With a mean-field microkinetic model on optB88-vdW//rev-vdW-DF2 (worse than guessing on published processes), we obtain for thermal AB-cycle ALD of NiSi (A = Ni(PF3)4, B = Si3H8) on Ni/Si-terminated NiSi(111) (doses: 10 Pa for 2 s then 100 Pa for 10 s, with 5 s purges) (remark: this model missed its lab check; no growth of NiSi; that may be false, as this functional puts deposition too far uphill) a net Si growth per cycle (400 °C) of 0.020 atoms/nm².

With DD-PBE0 on HSE06 geometries, we obtain for S_O in β-gallium sesquioxide (#12) (charge +1, spin 1/2, on the O site with 3 Ga at a mean 1.91 Å, about C1 symmetry, nucleus: S with 3 Ga at 2.22 to 2.46 Å and 1 O at 2.54 Å, part of the defect and with the most spin) (remark: this charge is never the stable one; the isotropic part lacks core polarization) an isotropic ³³S hyperfine coupling a of 67.0 MHz and an axial ³³S hyperfine coupling b (A∥ = a + 2b) of 59.5 MHz.

With r2SCAN meta-GGA, we obtain for Co on B's site in BN (F-43m) (net spin 1 μB at charge +1 and 2 μB at charge 0) (remark: the carrier changes its orbital on the way; from an extrapolated curve; such barriers missed their lab check, and real ones can be far lower) a classical capture barrier from the configuration-coordinate curves (hole capture at charge 0) of 0.20 eV.

With HSE06 hybrid DFT, we obtain for the Al_Zr–La_Zr complex in monoclinic zirconium(IV) oxide (charge -1, spin 1/2, about C1 symmetry, nucleus: O with 1 O at 2.12 Å and 3 Zr at 2.13 to 2.17 Å, 2.12 Å from the atom with the most spin) (remark: this charge is never the stable one) a principal ¹⁷O hyperfine value (smallest in size) of 2.87 MHz, a principal ¹⁷O hyperfine value (middle in size) of 3.20 MHz, a principal ¹⁷O hyperfine value (largest in size) of -228 MHz and a core-polarization part of the isotropic ¹⁷O hyperfine coupling of 66.2 MHz.

Calculations on gaseous AlCpMe2 (name: (cyclopentadienyl)dimethylaluminium) with G0W0@ωB97X-D3(BJ)//ωB97X-D3(BJ) (remark: not checked against measurements) yield a binding energy of occupied level 8 (counted from the highest, with levels of like energy grouped) of 14.0 eV, a binding energy of occupied level 9 (counted from the highest, with levels of like energy grouped) of 14.7 eV, a binding energy of occupied level 10 (counted from the highest, with levels of like energy grouped) of 17.8 eV, a binding energy of occupied level 11 (counted from the highest, with levels of like energy grouped) of 18.2 eV, a binding energy of occupied level 12 (counted from the highest, with levels of like energy grouped) of 21.4 eV and a binding energy of occupied level 13 (counted from the highest, with levels of like energy grouped) of 22.8 eV.

Calculations on Be on Ga's site next to a vacancy of Ga in wurtzite GaN (P63mc) (in its lowest form at each charge) with HSE06 hybrid DFT (remark: the spin is unsure; not checked against measurements) yield a relaxation volume (charge -1, Fermi level at the valence band top) of -3.4 Å³, a relaxation volume (charge -1, Fermi level at the conduction band bottom) of -9.5 Å³, a slope of the formation energy with tensile biaxial strain in the (001) plane (charge -1, Fermi level at the valence band top) of 76 meV/%, a slope of the formation energy with tensile strain under uniaxial stress along [100] (charge -1, Fermi level at the valence band top, minimum over orientations) of 7 meV/% and a slope of the formation energy with tensile strain under uniaxial stress along [100] (charge -1, Fermi level at the valence band top, maximum over orientations) of 40 meV/%.

Calculations on an ordered monolayer of the thiol C7H8S (R-SH → RS* + ½ H2, R = benzyl) on (111) face of bare aluminum (3.63 molecules per nm², 1 per cell) with BEEF-vdW on rev-vdW-DF2 geometries (remark: this kind of calculation missed its lab check; such changes were mostly too negative; a thicker slab binds a little more weakly) yield a change in work function on coating of -0.63 eV.

With r²SCAN+rVV10, we obtain for wurtzite Zn0.67Mg0.33O with Ti on 4.17% of the cation sites and compensating vacancies on 4.17% of the cation sites (stress-free, one quasi-random Zn28Mg16Ti2O48 cell) (remark: the cell is held, and may deform if free) a mean Born effective charge of O (perpendicular to c) of -1.96 e and a mean Born effective charge of O (along c) of -2.07 e.

With RPBE//rev-vdW-DF2, we obtain for the reaction HCHO* → CH2* + O* on Ru(0001) precovered with 1.3 hfac per nm² (1.59 nm² cell, hfac: hexafluoroacetylacetonate) an activation barrier from the adsorbed reactant of 0.94 eV and a reverse activation barrier from the separately adsorbed products of 2.10 eV.

Calculations on vacancy-mediated Bi diffusion in hexagonal WC (tungsten monocarbide) (#187) (on W's site, paired with a vacancy of W) with PBEsol on r²SCAN geometries (remark: not checked against measurements; activation energies built on it missed their lab check) yield a migration barrier (within the (001) plane) of 4.76 eV, a upper bound on the migration barrier (in all three dimensions) of 4.91 eV and a top of the highest hop in which the guest moves (above the lowest guest-vacancy pair) of 1.49 eV.

Calculations on an In atom (bonded to 5 O; 2.73 Å from the defect) at an O vacancy holding two H (charge +2; as one H on metal and a hydroxyl; the missing O was bonded to 2 In and 2 Zn; nearest metals In at 1.9 Å, Zn at 2.1 Å, Zn at 2.2 Å, In at 2.6 Å and Zn at 3.7 Å) in amorphous InGaZnO_x (In/Ga/Zn molar ratio 5/1/3) with LAK on r²SCAN geometries (remark: such values missed their lab check, which had only other elements; a learned potential made the glass) yield a quadrupole coupling C_Q of ¹¹⁵In of -180 MHz.

Calculations on a free-standing (100) film of 3 cation layers cut from α-PbO2-type (Pbcn) SnO2 (indexed on a 4.7 × 5.7 × 5.2 Å cell, bare) with HSE06 on r²SCAN+rVV10 geometries (remark: this method missed its lab check; the k-mesh can miss a band edge) yield an ionisation energy (from the bulk band edge, mean of both faces) of 9.80 eV.

With optB88-vdW//rev-vdW-DF2, we obtain for breakdown of AlH(CH3)F already adsorbed on Al/Ru-terminated RuAl(110) into AlHF* and CH3* (remark: the same calculation in rev-vdW-DF2 missed its lab check; only an estimate, as no saddle converged) an activation barrier from the adsorbed reactant of 0.19 eV and an energy of the transition state relative to the gas-phase reactant of -2.53 eV.

Calculations on an interstitial O defect in the near-interface region of an amorphous Al2O3/bixbyite In2O3(001) stack (2.7 Å into the amorphous Al2O3 from interface 2, bonded to 1 Al + 1 In + 1 O at charge +2, bonded to 3 Al at charge -2, Fermi level at the VBM of bixbyite In2O3, against O2 molecules) with HSE06 hybrid DFT (remark: one site in one model; the defect moves or rebonds away from this site; its depth differs with its charge; not checked against measurements) yield a formation energy (charge -1) of 3.69 eV.

Calculations on one impact of a neutral 50 eV Ar atom on Mo(110) covered by a half-monolayer O adlayer in threefold hollows, (2×1) periodicity (incident along the normal, on a line that passes 0.72 Å from O 1.1 Å above the top and 0.97 Å from Mo 0.1 Å below the top, slab at 0 K, depths below the host's highest atom, negative above it) with r²SCAN molecular dynamics (remark: one trajectory, not a mean) yield a gain in potential energy (at 41.2 fs) of 12.78 eV, a gain in potential energy (at 52.5 fs) of 22.43 eV, a gain in potential energy (at 63 fs) of 19.56 eV, a gain in potential energy (at 85.4 fs) of 21.93 eV, a gain in potential energy (at 96.5 fs) of 27.01 eV and a gain in potential energy (at 137.5 fs) of 21.96 eV.

With ωB97M-V/C-PCM//B3LYP-D4, we obtain for Ge–Ge bond oxidation in GeH(GeH3)2-GeH3 (a germanium cluster model) by H2SO5 in aqueous solution (3 further explicit waters, etchant at 1 mol/L, its parts already together, one-step oxidation) (remark: this method missed its lab check; the change with temperature is unreliable; B3LYP-D4 and ωB97M-V disagree, so the saddle may be misplaced; probably too high, as this functional overestimates saddles with a long O-O bond; ωB97M-V's barriers for Ge and SiGe are far above those from measured etch rates) a log10 of the Eyring rate per bond in s⁻¹ (80 °C, 1 mol/L of preassociated etchant) of -12.6 and a log10 of the Eyring rate per bond in s⁻¹ (130 °C, 1 mol/L of preassociated etchant) of -10.5.